Relaxed structures from a DFT study of Ge on In's site at the P core of the 90° Shockley partial in InP (F-43m)

They can include metastable forms and reference structures, such as a clean host or a free molecule. Learned potentials proposed many of the starting structures, and made any amorphous part.

The defect in the dipole's cell (GeIn287P288, net moment 1 μB), relaxed in r2SCAN:
576
Lattice="20.4103 -20.5032 0.021 22.9027 20.5032 -0.0398 0 0 16.707" pbc="T T T"
P 11.418 -10.669 0.022
In 28.27 -9.83 0.002
P 28.302 -7.276 0.006
In 8.951 -6.367 0.018
P 30.787 -3.868 0.014
P 37.688 -3.926 -0.004
P 8.851 -3.811 0.017
In 3.965 -2.98 0.009
In 18.927 -2.984 -0.001
In 26.094 -2.956 -0.003
P 19.358 -0.45 -0.007
In 1.115 0.427 0.01
In 8.185 0.405 0.036
P 36.877 2.935 -0.008
P 22.07 2.991 -0.01
In 17.377 3.901 -0.004
In 24.488 3.865 -0.012
P 17.441 6.445 0.004
P 24.599 6.42 -0.007
P 31.884 6.351 0.032
In 34.306 7.248 -0.008
In 19.833 7.283 -0.005
In 27.023 7.261 -0.002
P 19.84 9.834 0.002
P 27.054 9.823 -0.006
In 15.038 10.63 0.019
In 22.237 10.693 -0.01
In 29.474 10.684 0.006
P 22.178 13.25 -0.014
P 29.439 13.247 -0.013
In 17.363 14.032 -0.02
In 24.585 14.103 -0.019
P 24.456 16.659 -0.036
In 19.637 17.496 -0.03
P 3.539 -0.441 0.071
In 31.872 3.766 0.096
P 14.963 13.177 0.051
In 14.541 0.6 0.197
In 33.187 -3.061 0.272
P 33.931 -0.611 0.876
In 12.053 0.598 1.465
P 36.005 -0.616 1.766
P 12.754 -3.717 1.93
In 12.676 -6.296 2.032
P 30.042 -0.499 1.998
In 25.378 0.445 1.997
In 40.851 0.446 2.047
P 11.424 3.044 2.014
In 6.753 3.892 2.033
In 13.781 3.958 2.042
In 9.061 7.276 2.031
P 22.845 20.055 2.05
P 17.622 -17.508 2.093
In 20.032 -16.65 2.098
P 19.911 -14.095 2.095
P 27.08 -14.063 2.068
In 15.03 -13.266 2.1
In 22.316 -13.244 2.093
P 15.04 -10.685 2.094
P 22.285 -10.685 2.089
P 29.448 -10.684 2.079
In 31.852 -9.892 2.081
In 10.217 -9.763 2.116
In 17.466 -9.823 2.095
In 24.681 -9.824 2.091
P 31.839 -7.354 2.061
P 17.528 -7.255 2.097
P 24.725 -7.268 2.086
P 10.234 -7.175 2.104
In 19.956 -6.405 2.088
In 27.119 -6.418 2.092
P 27.227 -3.865 2.077
P 5.222 -3.817 2.109
P 20.1 -3.844 2.097
In 36.521 -3.122 2.103
In 22.522 -2.968 2.081
In 29.62 -3.03 2.099
In 7.646 -2.915 2.143
In 15.278 -2.923 2.061
P 15.901 -0.434 2.119
P 22.939 -0.429 2.061
In 4.787 0.428 2.136
In 18.274 0.427 2.109
P 4.391 2.975 2.074
P 18.505 2.985 2.085
P 25.709 2.989 2.061
In 35.545 3.717 2.081
In 28.17 3.812 2.065
In 20.898 3.855 2.085
P 35.509 6.318 2.068
P 21.003 6.413 2.086
P 28.247 6.383 2.077
P 13.829 6.498 2.069
In 30.681 7.236 2.125
In 16.24 7.268 2.088
In 23.406 7.28 2.084
P 16.235 9.815 2.106
P 23.434 9.839 2.083
P 30.707 9.819 2.093
In 18.629 10.667 2.088
In 25.848 10.695 2.082
P 18.561 13.219 2.081
P 25.807 13.257 2.074
In 20.954 14.086 2.071
In 28.226 14.126 2.079
P 20.835 16.641 2.058
In 23.223 17.509 2.051
In 34.222 -6.529 2.206
P 33.035 2.878 2.236
P 7.24 -0.376 2.256
P 34.172 -3.999 2.385
In 32.363 0.401 2.636
P 12.317 -0.416 3.855
In 28.833 0.423 4.041
In 37.11 0.425 3.992
In 11.644 -2.883 4.089
P 26.444 -0.439 4.133
P 39.586 -0.438 4.073
P 14.914 2.991 4.119
P 7.874 3.105 4.143
In 39.288 3.838 4.136
In 10.264 3.937 4.112
P 10.255 6.481 4.119
P 24.435 16.646 4.145
In 19.642 17.528 4.137
P 21.226 -17.521 4.185
In 23.626 -16.664 4.186
P 16.277 -14.104 4.182
P 23.504 -14.109 4.181
In 25.897 -13.256 4.173
In 18.696 -13.247 4.181
P 11.424 -10.678 4.195
P 18.678 -10.686 4.179
P 25.852 -10.703 4.175
In 28.245 -9.876 4.168
In 13.837 -9.766 4.174
In 21.09 -9.832 4.178
P 21.144 -7.273 4.176
P 28.255 -7.334 4.173
P 13.869 -7.181 4.153
In 30.663 -6.585 4.182
In 16.321 -6.364 4.184
In 23.545 -6.402 4.173
In 9.031 -6.237 4.195
P 30.651 -4.067 4.162
P 37.705 -3.901 4.202
P 16.433 -3.799 4.191
P 23.687 -3.847 4.168
P 9.066 -3.63 4.201
In 3.936 -2.993 4.187
In 18.899 -2.966 4.18
In 26.089 -2.982 4.163
P 3.539 -0.449 4.178
P 19.357 -0.434 4.236
In 1.135 0.43 4.157
In 14.709 0.413 4.194
In 21.785 0.436 4.179
P 29.361 2.942 4.18
P 22.088 2.986 4.165
P 36.853 2.97 4.152
In 17.307 3.836 4.162
In 24.507 3.855 4.154
P 17.401 6.397 4.178
P 24.618 6.417 4.163
P 31.881 6.352 4.237
In 34.312 7.237 4.163
In 12.648 7.296 4.166
In 19.798 7.254 4.171
In 27.041 7.272 4.164
P 12.634 9.838 4.17
P 19.818 9.811 4.174
P 27.082 9.843 4.164
In 15.046 10.619 4.206
In 22.217 10.679 4.169
In 29.504 10.73 4.173
P 22.156 13.236 4.163
P 29.509 13.313 4.159
In 17.384 14.05 4.185
In 24.565 14.09 4.158
In 31.858 3.771 4.319
P 15.013 13.156 4.253
In 8.36 0.586 4.385
In 32.939 -3.103 4.457
P 32.253 -0.634 5.104
In 10.845 0.589 5.655
P 30.176 -0.634 5.957
P 36.135 -0.492 6.139
In 29.58 -3.12 6.227
In 40.831 0.432 6.16
In 25.353 0.459 6.248
P 11.431 3.041 6.176
In 20.888 3.841 6.247
In 28.138 3.842 6.248
In 13.815 3.875 6.226
P 13.823 6.438 6.247
In 9.062 7.27 6.219
In 23.404 7.266 6.248
P 25.798 13.239 6.242
In 28.214 14.103 6.24
P 20.833 16.652 6.23
In 23.223 17.521 6.232
P 22.86 20.071 6.205
P 17.602 -17.518 6.268
In 20.018 -16.663 6.272
P 19.902 -14.104 6.273
P 27.08 -14.069 6.274
In 22.309 -13.253 6.27
In 15.073 -13.222 6.271
P 15.056 -10.654 6.259
P 22.277 -10.693 6.269
P 29.448 -10.685 6.256
In 31.847 -9.872 6.286
In 10.219 -9.767 6.282
In 17.482 -9.812 6.267
In 24.672 -9.832 6.257
P 17.54 -7.252 6.261
P 24.711 -7.278 6.265
P 31.838 -7.333 6.32
P 10.234 -7.179 6.279
In 19.966 -6.404 6.269
In 27.107 -6.447 6.256
In 12.675 -6.299 6.264
P 27.19 -3.898 6.263
P 5.201 -3.846 6.265
P 20.108 -3.849 6.258
P 12.742 -3.714 6.27
In 22.529 -2.977 6.26
In 36.508 -3.033 6.269
In 7.612 -2.922 6.266
In 15.246 -2.908 6.3
P 6.992 -0.433 6.318
P 22.948 -0.44 6.264
In 4.623 0.421 6.301
In 18.114 0.434 6.307
P 4.38 2.98 6.261
P 18.481 2.979 6.252
P 25.692 3.001 6.254
In 35.639 3.844 6.277
In 6.753 3.882 6.259
P 20.998 6.402 6.254
P 28.237 6.405 6.262
P 35.558 6.406 6.255
In 16.225 7.251 6.27
In 30.668 7.263 6.303
P 16.231 9.801 6.297
P 23.431 9.826 6.252
P 30.703 9.838 6.269
In 18.627 10.654 6.265
In 25.845 10.679 6.25
P 18.567 13.204 6.273
In 20.955 14.094 6.253
In 34.23 -6.518 6.357
P 15.653 -0.369 6.415
P 33.219 2.941 6.417
P 34.191 -3.982 6.459
In 33.835 0.458 6.802
P 10.574 -0.435 8.03
In 29.12 0.407 8.196
In 37.361 0.402 8.182
In 25.891 -13.207 8.345
P 25.869 -10.656 8.348
In 28.269 -9.831 8.334
P 28.301 -7.276 8.348
P 13.898 -7.228 8.329
P 37.685 -3.924 8.35
P 16.483 -3.838 8.346
In 26.097 -2.955 8.341
In 11.269 -2.904 8.261
P 19.358 -0.45 8.344
P 39.75 -0.453 8.29
P 26.625 -0.434 8.27
In 21.76 0.443 8.328
P 36.879 2.937 8.347
P 7.933 2.984 8.325
P 22.07 2.991 8.341
P 29.395 2.953 8.317
P 14.999 3.113 8.332
In 10.293 3.894 8.276
In 17.376 3.901 8.346
In 24.488 3.865 8.338
In 39.292 3.852 8.329
P 10.254 6.445 8.3
P 24.599 6.42 8.345
In 34.307 7.25 8.347
In 12.645 7.277 8.338
In 19.833 7.283 8.346
P 27.054 9.823 8.346
In 22.238 10.693 8.341
P 22.178 13.25 8.336
P 29.439 13.247 8.338
In 24.585 14.103 8.332
P 24.456 16.659 8.319
In 19.636 17.496 8.324
P 21.218 -17.521 8.362
In 23.614 -16.661 8.365
P 16.282 -14.09 8.365
P 23.509 -14.1 8.359
In 18.702 -13.237 8.364
P 11.418 -10.668 8.377
P 18.681 -10.674 8.361
In 13.844 -9.799 8.354
In 21.095 -9.821 8.36
P 21.16 -7.26 8.365
In 8.951 -6.367 8.37
In 16.337 -6.393 8.351
In 23.573 -6.398 8.367
In 30.68 -6.417 8.394
P 30.788 -3.87 8.35
P 8.851 -3.812 8.37
P 23.697 -3.839 8.355
In 3.965 -2.98 8.363
In 18.927 -2.984 8.351
P 3.539 -0.441 8.427
In 1.116 0.427 8.364
In 8.185 0.406 8.39
P 17.441 6.445 8.353
P 31.884 6.354 8.389
In 27.023 7.261 8.351
P 12.628 9.834 8.362
P 19.84 9.834 8.351
In 15.037 10.632 8.387
In 29.473 10.684 8.359
In 17.361 14.034 8.36
In 14.54 0.599 8.547
In 31.871 3.771 8.457
P 14.96 13.18 8.454
In 33.188 -3.058 8.602
P 33.934 -0.612 9.222
In 12.053 0.596 9.818
P 36.005 -0.614 10.115
P 12.753 -3.718 10.283
In 25.371 0.448 10.346
P 17.626 -17.506 10.448
P 19.917 -14.091 10.45
P 27.082 -14.057 10.421
In 22.323 -13.239 10.447
P 15.039 -10.686 10.449
P 22.296 -10.679 10.445
P 29.444 -10.684 10.42
In 24.694 -9.819 10.443
In 19.949 -6.402 10.447
In 27.164 -6.406 10.437
In 12.674 -6.297 10.384
P 27.225 -3.859 10.436
In 29.627 -3.082 10.44
In 22.517 -2.963 10.434
In 15.277 -2.925 10.412
P 30.046 -0.541 10.366
P 22.933 -0.425 10.415
In 40.853 0.448 10.401
P 4.392 2.979 10.427
P 11.425 3.042 10.367
P 18.505 2.983 10.434
P 25.706 2.992 10.415
In 35.544 3.714 10.435
In 28.166 3.814 10.424
In 6.754 3.896 10.387
In 13.785 3.944 10.397
In 20.898 3.854 10.435
P 35.508 6.315 10.422
P 21.005 6.412 10.436
P 28.245 6.384 10.434
P 13.841 6.481 10.43
In 9.064 7.27 10.382
In 16.249 7.26 10.443
In 23.407 7.28 10.436
P 23.436 9.839 10.433
P 30.706 9.82 10.448
In 18.64 10.663 10.443
In 25.849 10.696 10.433
P 18.579 13.214 10.442
P 25.81 13.258 10.425
In 20.968 14.087 10.426
In 28.227 14.126 10.431
P 20.837 16.642 10.412
In 23.226 17.512 10.406
P 22.847 20.059 10.406
In 20.036 -16.647 10.453
In 15.029 -13.267 10.454
In 31.836 -9.884 10.478
In 10.215 -9.763 10.47
In 17.465 -9.822 10.45
P 17.523 -7.255 10.454
P 24.767 -7.263 10.461
P 10.232 -7.176 10.457
P 5.223 -3.816 10.463
P 20.096 -3.842 10.452
In 36.525 -3.117 10.455
In 7.647 -2.915 10.497
P 15.901 -0.437 10.469
In 4.788 0.431 10.49
In 18.273 0.426 10.46
In 30.678 7.237 10.48
P 16.248 9.806 10.46
P 31.758 -7.299 10.591
In 34.206 -6.516 10.599
P 7.241 -0.375 10.609
P 33.033 2.867 10.592
P 34.166 -3.991 10.727
In 32.363 0.385 10.984
P 12.317 -0.417 12.208
In 37.109 0.425 12.346
In 11.643 -2.884 12.442
P 39.586 -0.438 12.426
In 28.826 0.41 12.386
P 21.236 -17.511 12.539
In 23.635 -16.65 12.54
P 16.278 -14.103 12.536
P 23.522 -14.089 12.535
In 18.698 -13.245 12.535
In 25.917 -13.229 12.527
P 11.421 -10.681 12.549
P 18.681 -10.684 12.533
P 25.89 -10.661 12.528
In 28.299 -9.86 12.523
In 13.834 -9.768 12.527
In 21.094 -9.829 12.531
P 21.152 -7.27 12.53
P 28.424 -7.274 12.529
P 13.863 -7.182 12.506
Ge 30.662 -6.542 12.54
In 16.313 -6.363 12.538
In 23.553 -6.397 12.526
In 9.03 -6.237 12.549
P 30.65 -4.204 12.53
P 16.429 -3.799 12.545
P 23.682 -3.843 12.521
In 3.938 -2.99 12.54
In 18.894 -2.963 12.533
In 26.079 -2.973 12.516
P 3.541 -0.447 12.532
P 26.433 -0.435 12.485
In 1.139 0.438 12.511
In 14.712 0.404 12.547
In 21.779 0.44 12.533
P 29.358 2.93 12.533
P 14.92 2.979 12.473
P 22.084 2.989 12.519
P 36.854 2.969 12.506
P 7.875 3.107 12.497
In 17.311 3.829 12.515
In 39.289 3.839 12.49
In 10.266 3.936 12.465
In 24.503 3.857 12.508
P 17.409 6.389 12.531
P 24.616 6.419 12.517
P 10.257 6.481 12.473
In 19.805 7.249 12.524
In 34.309 7.233 12.517
In 12.655 7.278 12.52
In 27.038 7.277 12.517
P 12.653 9.824 12.523
P 19.828 9.806 12.527
P 27.081 9.847 12.517
In 22.225 10.678 12.523
In 29.503 10.732 12.527
P 22.169 13.235 12.516
P 29.508 13.314 12.513
In 17.401 14.051 12.537
In 24.574 14.092 12.511
P 24.437 16.647 12.498
In 19.645 17.529 12.49
P 37.705 -3.902 12.553
P 9.066 -3.63 12.555
P 19.352 -0.432 12.59
P 31.878 6.347 12.59
In 15.066 10.607 12.559
P 15.03 13.146 12.606
In 8.361 0.587 12.738
In 31.854 3.765 12.671
In 32.948 -3.152 12.815
P 32.245 -0.688 13.44
In 10.846 0.588 14.009
P 30.163 -0.686 14.284
P 31.761 -7.279 14.502
P 36.131 -0.497 14.49
In 40.831 0.434 14.514
P 11.431 3.04 14.53
P 17.605 -17.516 14.621
In 20.021 -16.66 14.625
P 19.907 -14.1 14.625
P 27.081 -14.063 14.629
In 15.069 -13.226 14.624
In 22.314 -13.249 14.623
P 15.054 -10.657 14.611
P 22.287 -10.688 14.62
P 29.446 -10.685 14.622
In 31.833 -9.863 14.596
In 10.218 -9.768 14.635
In 17.48 -9.813 14.619
In 24.684 -9.829 14.614
P 17.535 -7.253 14.611
P 24.752 -7.274 14.597
P 10.232 -7.18 14.633
In 19.959 -6.402 14.616
In 27.152 -6.436 14.62
In 12.672 -6.299 14.619
P 27.182 -3.894 14.612
P 5.201 -3.846 14.619
P 20.103 -3.847 14.61
P 12.741 -3.715 14.624
In 29.579 -3.166 14.606
In 22.522 -2.972 14.613
In 36.515 -3.035 14.624
In 7.613 -2.922 14.62
P 22.943 -0.436 14.616
In 25.347 0.463 14.603
P 4.381 2.984 14.614
P 18.482 2.978 14.609
P 25.688 3.004 14.607
In 20.888 3.841 14.603
In 28.133 3.845 14.595
In 35.63 3.832 14.629
In 6.754 3.886 14.612
In 13.82 3.86 14.578
P 13.835 6.421 14.593
P 20.999 6.402 14.611
P 28.235 6.407 14.613
P 35.554 6.397 14.608
In 16.234 7.242 14.621
In 9.065 7.264 14.575
In 23.404 7.266 14.604
P 16.245 9.792 14.647
P 23.433 9.827 14.608
P 30.701 9.838 14.622
In 18.638 10.649 14.616
In 25.846 10.68 14.605
P 18.586 13.2 14.618
P 25.8 13.24 14.598
In 20.969 14.095 14.604
In 28.216 14.104 14.595
P 20.835 16.653 14.583
In 23.225 17.524 14.584
P 22.861 20.074 14.556
In 34.216 -6.509 14.672
In 15.245 -2.909 14.656
P 6.993 -0.433 14.671
In 4.625 0.424 14.654
In 18.113 0.433 14.664
In 30.666 7.262 14.656
P 34.193 -3.983 14.828
P 15.653 -0.371 14.772
P 33.211 2.916 14.762
In 33.821 0.427 15.151
P 10.575 -0.434 16.384
In 29.114 0.409 16.53
In 37.354 0.399 16.538
In 11.27 -2.904 16.615
P 39.746 -0.452 16.641
P 26.623 -0.436 16.617
In 10.293 3.894 16.629
P 21.218 -17.521 16.716
In 23.614 -16.66 16.719
P 16.281 -14.091 16.717
P 23.509 -14.1 16.713
In 18.701 -13.238 16.716
In 25.891 -13.207 16.704
P 18.68 -10.675 16.711
P 25.87 -10.656 16.706
In 13.844 -9.8 16.707
In 21.094 -9.822 16.709
P 21.159 -7.261 16.702
P 13.897 -7.229 16.683
In 16.337 -6.393 16.705
In 23.572 -6.399 16.695
In 30.681 -6.415 16.7
P 16.483 -3.838 16.701
P 23.694 -3.839 16.701
In 21.76 0.443 16.686
P 7.933 2.984 16.677
P 29.393 2.954 16.655
P 14.999 3.114 16.69
In 39.29 3.851 16.681
P 10.254 6.445 16.656
In 12.645 7.277 16.665
P 12.629 9.833 16.663
